Computed values

Formula  Symmetry  Functional  Result
YZrRuIr  F-43m  r²SCAN  unscreened intraband plasma energy 3.60 eV; lowest volume plasmon energy Ep 10.99 eV; Q_LSP (−ε′/ε″) at 633 nm 0.16; opaque-surface solar absorptance α_sol 42 %; light transmittance τv of a 10 nm layer 32 %; mean interband ε″ (800–2500 nm) 47
Hf6PdBi2  #189  r²SCAN  unscreened intraband plasma energy 3.35 eV; lowest bare plasma energy over all polarisations 1.50 eV; lowest volume plasmon energy Ep 17.59 eV; Q_LSP (−ε′/ε″) at 633 nm 0.04; opaque-surface solar absorptance α_sol 45 %; light transmittance τv of a 10 nm layer 24 %
YMg2Pd5  #139  r²SCAN  unscreened intraband plasma energy 4.46 eV; lowest bare plasma energy over all polarisations 4.24 eV; opaque-surface solar absorptance α_sol 42 %; light transmittance τv of a 10 nm layer 27 %; width of the photon-energy range with hyperbolic dispersion 0.00 eV; mean interband ε″ (800–2500 nm) 32
Ca2Pd3ZnAl4  #115  r²SCAN  unscreened intraband plasma energy 5.40 eV; lowest bare plasma energy over all polarisations 4.44 eV; lowest volume plasmon energy Ep 13.12 eV; Q_LSP (−ε′/ε″) at 633 nm 1.3; opaque-surface solar absorptance α_sol 24 %; light transmittance τv of a 10 nm layer 37 %
CuSbTe3  #11  r2SCAN+rVV10  unscreened intraband plasma energy 3.02 eV; lowest bare plasma energy over all polarisations 1.60 eV; lowest volume plasmon energy Ep 16.60 eV; opaque-surface solar absorptance α_sol 46 %; light transmittance τv of a 10 nm layer 20 %; width of the photon-energy range with hyperbolic dispersion 0.00 eV
ordered Pd2Sb0.5As0.5  #36  r²SCAN  unscreened intraband plasma energy 3.30 eV; lowest volume plasmon energy Ep 16.21 eV; Q_LSP (−ε′/ε″) at 633 nm 0.29; opaque-surface solar absorptance α_sol 39 %; light transmittance τv of a 10 nm layer 24 %; width of the photon-energy range with hyperbolic dispersion 0.00 eV
Pd3AuSn  #63  r²SCAN  unscreened intraband plasma energy 5.06 eV; lowest bare plasma energy over all polarisations 4.44 eV; Q_LSP (−ε′/ε″) at 633 nm 0.52; opaque-surface solar absorptance α_sol 35 %; light transmittance τv of a 10 nm layer 31 %; width of the photon-energy range with hyperbolic dispersion 0.00 eV
ZrCoRu2B  #123  r²SCAN  unscreened intraband plasma energy 3.26 eV; lowest bare plasma energy over all polarisations 3.20 eV; lowest volume plasmon energy Ep 14.49 eV; opaque-surface solar absorptance α_sol 49 %; light transmittance τv of a 10 nm layer 19 %; width of the photon-energy range with hyperbolic dispersion 0.00 eV
Y2Ir3GaSi4  #115  r²SCAN  unscreened intraband plasma energy 4.48 eV; lowest bare plasma energy over all polarisations 2.57 eV; lowest volume plasmon energy Ep 18.44 eV; Q_LSP (−ε′/ε″) at 633 nm 0.24; opaque-surface solar absorptance α_sol 42 %; light transmittance τv of a 10 nm layer 35 %
ScCoRh2C  P4/mmm  r²SCAN  unscreened intraband plasma energy 1.81 eV; lowest volume plasmon energy Ep 13.70 eV; opaque-surface solar absorptance α_sol 47 %; light transmittance τv of a 10 nm layer 18 %; width of the photon-energy range with hyperbolic dispersion 0.00 eV; mean interband ε″ (800–2500 nm) 32
Y3Rh8Sn  #160  r²SCAN  unscreened intraband plasma energy 3.29 eV; lowest bare plasma energy over all polarisations 3.03 eV; lowest volume plasmon energy Ep 10.11 eV; Q_LSP (−ε′/ε″) at 633 nm 0.57; opaque-surface solar absorptance α_sol 33 %; light transmittance τv of a 10 nm layer 20 %
Mg3Pt2  #71  r²SCAN  unscreened intraband plasma energy 6.17 eV; lowest bare plasma energy over all polarisations 4.99 eV; Q_LSP (−ε′/ε″) at 633 nm 0.16; opaque-surface solar absorptance α_sol 39 %; light transmittance τv of a 10 nm layer 41 %; width of the photon-energy range with hyperbolic dispersion 0.00 eV
LaMg11  I41/amd  r²SCAN  unscreened intraband plasma energy 3.00 eV; lowest bare plasma energy over all polarisations 2.94 eV; lowest volume plasmon energy Ep 10.58 eV; Q_LSP (−ε′/ε″) at 633 nm 1.1; opaque-surface solar absorptance α_sol 24 %; light transmittance τv of a 10 nm layer 21 %
NiCu3  Pm-3m  r²SCAN  unscreened intraband plasma energy 6.22 eV; lowest volume plasmon energy Ep 5.44 eV; Q_LSP (−ε′/ε″) at 633 nm 0.31; opaque-surface solar absorptance α_sol 32 %; light transmittance τv of a 10 nm layer 22 %; mean interband ε″ (800–2500 nm) 35
PdIn  #12  r²SCAN  unscreened intraband plasma energy 5.66 eV; lowest bare plasma energy over all polarisations 4.42 eV; lowest volume plasmon energy Ep 12.17 eV; Q_LSP (−ε′/ε″) at 633 nm 0.70; opaque-surface solar absorptance α_sol 33 %; light transmittance τv of a 10 nm layer 37 %
La4BBr5  #12  r2SCAN+rVV10  unscreened intraband plasma energy 1.92 eV; lowest bare plasma energy over all polarisations 0.87 eV; lowest volume plasmon energy Ep 10.21 eV; opaque-surface solar absorptance α_sol 75 %; light transmittance τv of a 10 nm layer 70 %; width of the photon-energy range with hyperbolic dispersion 0.29 eV